First-principles data

PbSb$_2$Te$_4$, 2D form
functional: HSE
ionization potential: 5.33 eV

WS2, sheet
functional: DFT-LDA
ionization potential: 5.94 eV

GeCrTe3, sheet, +1% biaxial strain in its plane
functional: GGA-PBE
ionization potential: 5.08 eV

MoWSe$_3$Te, 2D form, +0.75% uniaxial strain along a shortest lattice vector
functional: GGA-PBEsol
remark: doubtful
ionization potential: 5.34 eV

boron monophosphide, 2D form
functional: DFT-LDA
ionization potential: 5.40 eV

bismuth(III) chloride, 2D form
functional: GGA-PBEsol
ionization potential: 7.70 eV

PtS2, sheet
functional: r²SCAN
ionization potential: 6.66 eV

GaInSe$_2$, 2D form, +4.8% biaxial strain in its plane
functional: WC
ionization potential: 5.65 eV

BiGa$_2$SbSe$_3$Te$_3$, 2D form
functional: r²SCAN
remark: doubtful
ionization potential: 5.62 eV

Bi$_2$MnS$_2$Te$_2$, 2D form
functional: PW91
remark: doubtful
ionization potential: 4.50 eV

GeSiCS, 2D form
functional: HSE
remark: doubtful
ionization potential: 3.95 eV

zirconium disulphide, 2D form, +3% biaxial strain in its plane
functional: WC
ionization potential: 6.86 eV

PtSnS$_4$, 2D form
functional: PBE0@PBE
ionization potential: 7.11 eV

GST-124, 2D form
functional: r²SCAN
remark: doubtful
ionization potential: 4.69 eV

BiSbSTe$_2$, 2D form
functional: DFT-LDA
remark: doubtful
ionization potential: 5.94 eV

BO$_2$N, 2D form, +1% uniaxial strain in its plane, at right angles to a shortest lattice vector, other dimensions held
functional: GGA-PBEsol
remark: doubtful
ionization potential: 7.51 eV